Computed values

We ran G₀W₀@r²SCAN on Ca2 H3 In1 O4 (R3m, #160) (gap: G0W0) and found that its calculated G0W0 direct quasiparticle gap is 2.80 eV. We ran G₀W₀@r²SCAN on Ba8 O24 Sb5 Sc3 (Pm-3m, #221) (gap: G0W0) (remark: may be a smaller cell's indirect gap) and found that its calculated G0W0 direct quasiparticle gap is 3.50 eV. We ran G₀W₀@r²SCAN on Mo1 O3 (Pmc21, #26) (gap: G0W0) and found that its calculated G0W0 direct quasiparticle gap is 3.59 eV. When Er2 F9 Na1 O3 Rb4 Se1 (R3m, #160) (gap: G0W0) is calculated with G₀W₀@r²SCAN (remark: 4f levels left out), the calculated G0W0 direct quasiparticle gap is 8.47 eV. When K10Ge(PO4)4 (P1) (gap: G0W0) is calculated with G₀W₀@r²SCAN, the calculated G0W0 direct quasiparticle gap is 7.27 eV. We ran G₀W₀@r²SCAN on Ba1 F6 Ti1 (R-3m, #166) (gap: G0W0) and found that its calculated G0W0 direct quasiparticle gap is 8.81 eV. We ran G₀W₀@r²SCAN on monoclinic Dy2O3 (C2/m, #12) (remark: 4f levels left out) and found that its calculated G0W0 direct quasiparticle gap is 6.49 eV. When (C2H6)(CH4)(HCl)2(PBrF2) (P1, #1) (gap: G0W0) is calculated with G₀W₀@r²SCAN, the calculated G0W0 direct quasiparticle gap is 8.76 eV.